{"formula": "surface step MoO2I2* + H* → MoO2I* + HI* on the (321) face of molybdenum", "xc": "rev-vdW-DF2", "remark": "this method puts whole depositions too far uphill", "reaction energy (each species adsorbed separately) [eV]": 2.28}
{"formula": "MoOCl4/Si(100) adsorption system, bare p(2×2) substrate with buckled dimers", "case": "coverage 0.85 per nm², reacted: split into MoOCl2 (on Si) and 2 × Cl (on Si), 2 Mo-Cl bonds opened", "xc": "rev-vdW-DF2//r2SCAN+rVV10", "remark": "the same calculation in r2SCAN+rVV10 missed its lab check; other products may be lower", "reactive adsorption energy from the gas (negative if exothermic) [eV]": -4.74}
{"formula": "Pd_1 on Pt(110)", "xc": "r2SCAN+rVV10", "remark": "this method missed its lab check on metal adatoms; the slab's magnetism may be an artefact", "adsorption energy from the free atom (negative if bound) [eV]": -4.496}
{"formula": "aqueous Si(GeH3)F2-GeH3 + F⁻ reaction (Si–Ge cleavage, SiGe cluster model)", "case": "3 additional explicit water molecules, 1 M etchant, associative mechanism", "xc": "PBE0-D3(BJ)/SMD//B3LYP-D4", "remark": "this method missed its lab check; ωB97M-V's barriers for Ge and SiGe are far above those from measured etch rates", "Gibbs energy barrier at 25 °C (largest rise from the reactants or any minimum reached first) [kJ/mol]": 47.6, "log10 of the Eyring rate per bond in s⁻¹ (25 °C, 1 mol/L of etchant)": 4.4}
{"formula": "PdP2", "sg": "C2/c", "xc": "rev-vdW-DF2", "remark": "not checked against measurements; counts from a falsely ferromagnetic state of an element", "harmonic enthalpy of formation at 298 K (from solid Pd and black phosphorus) [eV/atom]": -0.448}
{"formula": "hydroxylated m-ZrO2(-111) surface (4.5 bridging OH/nm²)", "case": "reaction Hf(NO3)4 → Hf(NO3)3* + NO3*, in-plane cell area 1.33 nm²", "xc": "r2SCAN+rVV10", "remark": "not checked against measurements", "reaction energy (from the separated reactants to the adsorbed products, with the surface annealed) [eV]": -3.47}
{"formula": "indium zinc oxide (amorphous, 1 In per 3 Zn)", "case": "O atom (neighbours Zn at 1.94 Å (which has 3 O), Zn at 2.07 Å (4 O), In at 2.12 Å (5 O), In at 2.22 Å (6 O); 2.93 Å from the defect) at an O vacancy (charge +1; the missing O was bonded to 1 In and 3 Zn; nearest metals Zn at 1.8 Å, Zn at 2.0 Å, Zn at 2.4 Å, In at 2.6 Å and Zn at 3.1 Å)", "xc": "r2SCAN meta-GGA", "remark": "a learned potential made the glass; it may ionize in a larger cell; this form is never the stable one in HSE06", "net s spin on the atom (in its PAW sphere) [electrons]": 0.005, "net p spin on the atom (in its PAW sphere) [electrons]": 0.031}
{"formula": "gaseous ZrCp2Cl2", "case": "name: dichlorobis(cyclopentadienyl)zirconium", "xc": "ωB97M-V//ωB97X-D3(BJ)", "remark": "not checked against measurements", "vertical ionization energy [eV]": 8.77, "adiabatic ionization energy [eV]": 8.46, "vertical electron affinity [eV]": 0.49, "adiabatic electron affinity [eV]": 0.97, "anion vertical detachment energy [eV]": 1.19}
{"formula": "thermal ALD of TiAl on Al-terminated γ-TiAl(110) from Ti(CH3CH(CH3)O)4, then Al(CH3CH(CH2)CH3)3", "case": "doses: 10 Pa for 2 s then 100 Pa for 10 s, with 5 s purges", "xc": "a mean-field microkinetic model on optB88-vdW//rev-vdW-DF2 (worse than guessing on published processes)", "remark": "this model missed its lab check; the model has no sink for the precursor's carbon, so any that stays limits growth; saturation is unsure, as dense layers rebuild the surface; no growth of TiAl, with solid TiC favoured; that may be false, as this functional puts deposition too far uphill; the co-reactant alone keeps depositing its own metal; not yet steady", "net Al growth per cycle (300 °C) [atoms/nm²]": 0.043, "net Ti growth per cycle (300 °C) [atoms/nm²]": 0.00, "net Al growth per cycle (400 °C) [atoms/nm²]": 0.00, "net Ti growth per cycle (400 °C) [atoms/nm²]": 0.00}
{"formula": "clean Co(0001)", "case": "C atom (bonded to 3 H and C) of intact adsorbed MeCHO, areal coverage of 1.19 per square nanometer", "xc": "PBEsol ΔSCF on r2SCAN+rVV10 geometries", "core-level C 1s binding energy (from the Fermi level, calibrated to one measured line) [eV]": 284.47}
{"formula": "gas-phase reaction WBr3 → WBr2 + Br", "xc": "a collision-limit estimate on CCSD(T)//PBE0-D3(BJ)", "remark": "not checked against measurements; a ground state's spin is unsure", "log10 of an upper bound on the high-pressure rate constant in s⁻¹ (200 °C)": -22.8, "log10 of an upper bound on the high-pressure rate constant in s⁻¹ (300 °C)": -15.9, "log10 of an upper bound on the high-pressure rate constant in s⁻¹ (400 °C)": -11.0}
{"formula": "a-SiCN:H (21 at.% H, Si46N32C26H28)", "case": "reaction Si-N + H2O → Si-OH + H-N of one molecule with one Si-N bond, at one 1.84 Å bond picked for a low transition state, with the attacked Si bonded to 1 N and 3 C, and the leaving N to 3 Si at angles of 84° and 132° to the bond, at the transition state", "xc": "r2SCAN+rVV10", "remark": "the glass is a bond-switching model", "Bader charge of the attacked Si [e]": 2.80, "Bader charge of the leaving N [e]": -2.15, "Bader charge of the molecule's O [e]": -1.43, "Bader charge of the transferred H [e]": 0.65}
{"formula": "4H-SiC (P63mc) with Bi on 2.78% of the C sites (1.3×10²¹ cm⁻³)", "case": "periodic array of neutral dopants, site beside 4 Si (hexagonal), at the undoped r2SCAN lattice, site symmetry 3m", "xc": "r2SCAN meta-GGA", "remark": "not checked against measurements; another form is close in energy, and other methods may prefer it", "mean nearest-neighbor distance of Bi [Å]": 2.340, "shortest nearest-neighbor distance of Bi [Å]": 2.337, "longest nearest-neighbor distance of Bi [Å]": 2.349, "displacement of Bi from the lattice site [Å]": 0.01, "magnetic moment per dopant [μB]": 0.42, "mean nearest-neighbor distance of the replaced atom in the undoped host [Å]": 1.886}
{"formula": "erbium-doped tetragonal HfO2 (space group P42/nmc) with Er on 6.25% of its cation sites and compensating vacancies on 1.56% of its O sites", "case": "Hf30Er2O63 SQS supercell, one configuration, matched to the polar phase's (111) plane at +2% biaxial strain, own lowest-energy orientation", "xc": "DFT-LDA", "remark": "not checked against measurements; the tetragonal cell is distorted, and is tetragonal only on average", "mean optical permittivity": 5.08}
{"formula": "clean W(110)", "case": "MoCl5 adsorbed on a full inhibitor layer of tris(dimethylamino)(methyl)silane (bound by SiMe(NMe2)3 → SiC5H15N2* + C2H6N*; 1.3 per nm²), less one molecule per cell,, surface cell area 1.48 nm², p = 10 Pa", "xc": "transition-state theory on rev-vdW-DF2//r2SCAN+rVV10", "remark": "not checked against measurements; with estimated vibrations", "log10 of the equilibrium fractional coverage by the intact molecule, ignoring reactions (400 °C)": 0.0}
{"formula": "bare Ir(111)", "case": "N atom (in C3H9AlN; bonded to 3 C and Al) of reacted AlH3(NMe3) (split into C3H9AlN (on Ir) and 3 × H (on Ir)), coverage 0.98 per nm²", "xc": "PBEsol ΔSCF on r2SCAN+rVV10 geometries", "remark": "its lab check passed, but had no case like this; other products may be lower; the hole is probably overscreened in this small cell", "core-level N 1s binding energy (from the Fermi level, calibrated to one measured line) [eV]": 402.38}
{"formula": "LaAlO3 crystallized in a perovskite lattice", "case": "stress-free, space group Imma, pseudocubic axes a ≤ b ≤ c", "xc": "PBEsol on r2SCAN+rVV10 geometries", "remark": "this method missed its lab check; its symmetry isn't settled", "optical permittivity along a": 4.78, "optical permittivity along b": 4.82, "optical permittivity along c": 4.82}
{"formula": "amorphous In2O3 (a-In2O3)", "case": "metal with a share of the trapped electrons at interstitial H (charge -1; with two electrons trapped on metals)", "xc": "r2SCAN meta-GGA", "remark": "such values missed their lab check, which had only other elements; a learned potential made the glass; most sites may ionize in a larger cell; some sites aren't minima in HSE06; most sites include a lasting rearrangement of the glass; most sites are probably less stable than at charge +1", "size of the quadrupole coupling C_Q of ¹¹⁵In (mean over 29 sites where that is In) [MHz]": 222, "size of the quadrupole coupling C_Q of ¹¹⁵In (lowest of 29 sites where that is In) [MHz]": 63, "size of the quadrupole coupling C_Q of ¹¹⁵In (highest of 29 sites where that is In) [MHz]": 360, "scatter (1σ) of the size of the quadrupole coupling C_Q of ¹¹⁵In (over 29 sites where that is In) [MHz]": 77, "size of the quadrupole coupling C_Q of ¹¹⁵In (mean over the 4 sites where it's bonded to 3 O) [MHz]": 249, "size of the quadrupole coupling C_Q of ¹¹⁵In (mean over the 20 sites where it's bonded to 4 O) [MHz]": 231}
{"formula": "CdS", "sg": "P6_3mc", "case": "inclusion of four cubically stacked layers on (0001), for the two interfaces together", "xc": "PBEsol on r2SCAN geometries", "remark": "not checked against measurements", "fault energy [mJ/m²]": 14.9}
{"formula": "pre-reaction complex for the gas-phase abstraction reaction TaCl5 + CH3 → TaCl4 + CH3Cl", "case": "2S+1 = 2", "xc": "r2SCAN-D4//ωB97X-D3(BJ)", "remark": "not checked against measurements; strong spin-orbit coupling is left out", "enthalpy at 298 K relative to the separated reactants [kJ/mol]": -20.3}
{"formula": "interstitial H near the interface of Si3N4 on the polar faces of GaN", "case": "5.4 Å into the GaN from interface 2, the N face, (000-1), of GaN against Si3N4, bonded to 1 Ga + 1 N at charge +1, bonded to 3 Ga at charge -1", "xc": "r2SCAN meta-GGA", "remark": "one site in one model; a metastable level in HSE06; the H stays a proton, with its electrons on the stack's own atoms; the same calculation in HSE06 missed its lab check", "transition level above valence band of GaN (0/-1) [eV]": 1.41}
{"formula": "gaseous Rh(N2)", "case": "name: (dinitrogen)rhodium", "xc": "ωB97M-V//ωB97X-D3(BJ)", "remark": "spin-contaminated", "change in the anion's energy on relaxing from the neutral's geometry [eV]": -0.13}
{"formula": "antiparallel bilayer of WSi2N4 on MoSi2N4 sliding from AbBcBbA BaAcAaB to AbBcBbA CbBaBbC stacking", "case": "stacking notation starts at the bottom, capitals mark anions, common in-plane lattice imposed on the layers", "xc": "HSE06-D3(BJ) on r2SCAN+rVV10 geometries", "remark": "not checked against measurements", "change in the electrostatic potential step (vacuum above minus below) [mV]": 0.3, "switchable 2D polarization (half the magnitude of the change in the vertical dipole per area) [pC/m]": 0.001}
{"formula": "RuSi", "sg": "Pm-3m", "case": "O trapped at a vacancy of Si, O neighboring 1 Si, incl. Si vacancy formation, μ_O from O2(g), μ_Si from pure Si", "xc": "PBEsol on rescaled r2SCAN geometries", "remark": "not checked against measurements", "solution energy (without zero-point energy) [eV]": 1.54, "solution energy (with zero-point energy from r2SCAN) [eV]": 1.58}